Calculated properties

According to PET-OMat-S (machine-learned potential), a lead substitutional on bismuth in GeBi2Te4 in R-3m (1 out of 8) (remark: doubtful: it includes the strain energy of another functional's geometry) has a substitutional energy of -0.24 eV.
At the PBEsol level, a potassium substitutional on cesium in CsOs2O6 in I41/amd (1 out of 4) (remark: doubtful: it includes the strain energy of another functional's geometry) shows a substitutional energy of 0.52 eV.
According to SevenNet-l3i5 (machine-learned potential), an arsenic substitutional on germanium in MnP-type PtGe (1 out of 16) has a substitutional energy of 0.34 eV.
According to PBEsol, a copper substitutional on silver in AgAu in R-3m (1 out of 16) has a substitutional energy of 0.26 eV.
At the PBE+D3(BJ) level, a phosphorus substitutional on selenium (site 2 of 4) in ordered In0.75Ga0.25Se in P3m1 (1 out of 16) shows a substitutional energy of 1.68 eV.
At the PBEsol level, a copper substitutional on zinc (site 2 of 2) in ordered Mg0.5Zn0.5O in P3m1 (1 out of 8) shows a substitutional energy of 2.60 eV.
According to r²SCAN, a cadmium substitutional on calcium in 6R-CaSi2 in R-3m (1 out of 8) has a substitutional energy of 2.29 eV.
At the r²SCAN level, a niobium substitutional on vanadium in cubic V3Si (1 out of 24) shows a substitutional energy of 0.38 eV.
At the PET-OMat-S (machine-learned potential) level, an antimony substitutional on silicon in Zn2SiO4-II (1 out of 4) shows a substitutional energy of 5.82 eV.
At the MACE-MPA-0 (machine-learned potential) level, S substituting for Sb in SrCuSb in P63/mmc (1 in 8) shows a substitutional energy of -0.48 eV.
At the r²SCAN level, a scandium substitutional on titanium in ordered Hf0.5Ti0.5O2 in Pmn21 (1 out of 4) (remark: doubtful: it includes the strain energy of another functional's geometry) shows a substitutional energy of 2.24 eV.
At the PBEsol level, a nitrogen substitutional on carbon in Ba2Ag2CS in P-6m2 (1 out of 4) shows a substitutional energy of -2.15 eV.